{"formula": "Sr2TiSnO6", "sg": "I4/m", "case": "uniaxial strain ε = +2% along [001]", "xc": "PET-OMAD-S (machine-learned potential)", "energy relative to the unstrained cell [meV/atom]": 3.517, "uniaxial stress, positive in tension [GPa]": 4.432}
{"formula": "WSiGe", "sg": "P3212", "xc": "MACE-MPA-0 (machine-learned potential)", "remark": "without LO-TO splitting", "top optical phonon [cm⁻¹]": 327}
{"formula": "ReSSe", "sg": "P-6m2", "case": "using the WSSe cell parameters", "xc": "PBE", "density of states within about 0.2 eV of the Fermi level [states/eV per atom]": 0.879, "spin polarisation near the Fermi level [%]": 3.99, "largest spin moment on one atom [μB]": 0.110}
{"formula": "BaSrZr2O6", "sg": "Imm2", "case": "-3% (010) biaxial strain", "xc": "PBEsol", "mean electron mass [electron masses]": 0.64}